Simulation summary

Within r2SCAN+rVV10, Ia-3 Y2O3(110) on P21/m HfSe3(001) is found to have an ideal work of separation of 0.455 J/m2, a shortest interatomic distance across the interface of 3.08 Å and a potential step due to the interface dipole of -0.312 eV.